First-principles data

## Im-3m Mo(110) on P-3m1 MgCl2(0001)
r²SCAN+rVV10 with HSE06 band edges results
remark: this method failed a lab check: a barrier's change between two metals on one substrate
n-type SBH: 1.75 eV
p-type SBH: 5.26 eV

## body-centered tetragonal In (001) on a cubic RbCl (100) substrate
r²SCAN+rVV10 with HSE06 band edges results
remark: this method failed a lab check: a barrier's change between two metals on one substrate
n-type SBH: 2.90 eV
p-type SBH: 3.40 eV

## cubic PtAl (100) on an antifluorite K2Te (111) substrate
r²SCAN+rVV10 with HSE06 band edges results
remark: this method failed a lab check: a barrier's change between two metals on one substrate
n-type SBH: 0.700 eV
p-type SBH: 2.08 eV

## orthorhombic perovskite-structured CaSnO3 (001) covered by Rh (001)
r²SCAN+rVV10 with HSE06 band edges results
n-type SBH: 1.29 eV

## tetragonal TiAl (110) on a trirutile MgSb2O6 (101) substrate, lattice match 3
r²SCAN+rVV10 with HSE06 band edges results
remark: this method failed a lab check: a barrier's change between two metals on one substrate
n-type SBH: -0.113 eV
p-type SBH: 3.39 eV

## CdZnTe2 (110) covered by LaSi2
r²SCAN with HSE06 band edges results
remark: this method failed a lab check: a barrier's change between two contacts on one III–V crystal; this method failed a lab check: a barrier's change between two nitrides or other such compounds on Si or Ge
n-type SBH: 0.416 eV
p-type SBH: 1.06 eV

## fcc Pt (111) on a monoclinic HgCdO2 (11-1) substrate
r²SCAN+rVV10 with HSE06 band edges results
remark: this method failed a lab check: a barrier's change between two metals on one substrate
n-type SBH: 0.335 eV
p-type SBH: 1.52 eV

## orthorhombic Nb2C (201) on a rhombohedral BaSnF6 (11-20) substrate
r²SCAN+rVV10 with HSE06 band edges results
remark: this method failed a lab check: a barrier's change between two metals on one substrate
n-type SBH: 0.403 eV
p-type SBH: 7.35 eV

## CsCl-type NdCd (110) on a tetragonal ZnF2 (110) substrate
r²SCAN+rVV10 with HSE06 band edges results
remark: this method failed a lab check: a barrier's change between two metals on one substrate; 4f levels left out
n-type SBH: 1.09 eV
p-type SBH: 5.06 eV

## InAs (100) covered by Tb
r²SCAN with HSE06 band edges results
remark: this method failed a lab check: a barrier's change between two contacts on one III–V crystal; this method failed a lab check: a barrier's change between two nitrides or other such compounds on Si or Ge; 4f levels left out
n-type SBH: -0.689 eV
p-type SBH: 0.938 eV

## hexagonal PdTe (10-10) on a X1-La2SiO5 (010) substrate
r²SCAN+rVV10 with HSE06 band edges results
remark: this method failed a lab check: a barrier's change between two metals on one substrate
n-type SBH: 3.64 eV
p-type SBH: 2.60 eV

## Fm-3m Au(111) on I41/a BaWO4(112), fit 3
r²SCAN+rVV10 with HSE06 band edges results
remark: this method failed a lab check: a barrier's change between two metals on one substrate
n-type SBH: 2.91 eV
p-type SBH: 3.30 eV

## zircon-structured ScPO4 (100) covered by Rh (001)
r²SCAN+rVV10 with HSE06 band edges results
n-type SBH: 2.47 eV

## cubic TaN (100) on a tetragonal BiOCl (001) substrate
r²SCAN+rVV10 with HSE06 band edges results
remark: this method failed a lab check: a barrier's change between two metals on one substrate
n-type SBH: -0.500 eV
p-type SBH: 3.86 eV

## fcc Pb (110) on an orthorhombic AlGaN2 (100) [wurtzite (11-20)] substrate, lattice match 3
r²SCAN+rVV10 with HSE06 band edges results
remark: this method failed a lab check: a barrier's change between two metals on one substrate
n-type SBH: 1.94 eV
p-type SBH: 2.45 eV

## tetragonal Mo2B (101) on a cubic BAs (110) substrate
r²SCAN+rVV10 with HSE06 band edges results
remark: this method failed a lab check: a barrier's change between two metals on one substrate
n-type SBH: 1.30 eV
p-type SBH: 0.458 eV

## monolayer GaTe on HfTe2
r²SCAN+rVV10 with HSE06 band edges results
remark: this method failed a lab check: a barrier's change between two contacts, against spectra
n-type SBH: 1.27 eV
p-type SBH: 0.854 eV

## rhombohedral Sb (0001) on a fluorite-type HgF2 (111) substrate
r²SCAN+rVV10 with HSE06 band edges results
remark: this method failed a lab check: a barrier's change between two metals on one substrate
n-type SBH: -0.280 eV
p-type SBH: 2.76 eV

## α-Al (111) on a wurtzite-derived Zn2PN3 (100) substrate
r²SCAN+rVV10 with HSE06 band edges results
remark: this method failed a lab check: a barrier's change between two metals on one substrate
n-type SBH: 1.43 eV
p-type SBH: 2.78 eV

## Pt (100) contact to 1L MoSSe (S side down)
r²SCAN+rVV10 with HSE06 band edges results
remark: this method failed a lab check: a barrier's change between two contacts, against spectra
n-type SBH: 0.790 eV
p-type SBH: 1.16 eV

## cubic ScSb (100) on a cubic CaSe (100) substrate
r²SCAN+rVV10 with HSE06 band edges results
remark: this method failed a lab check: a barrier's change between two metals on one substrate
n-type SBH: 0.802 eV
p-type SBH: 2.04 eV

## Ca5Ge3 on Si(111)
r²SCAN with HSE06 band edges results
n-type SBH: 0.709 eV
p-type SBH: 0.410 eV

## tetragonal TaAs (101) on a cubic CdF2 (111) substrate, lattice match 2
r²SCAN+rVV10 with HSE06 band edges results
remark: this method failed a lab check: a barrier's change between two metals on one substrate
n-type SBH: 0.345 eV
p-type SBH: 4.88 eV

## α-Al (111) on a rhombohedral Fe2O3 (0001) substrate
r²SCAN+rVV10 with HSE06 band edges results
remark: this method failed a lab check: a barrier's change between two metals on one substrate
n-type SBH: 1.05 eV
p-type SBH: 2.40 eV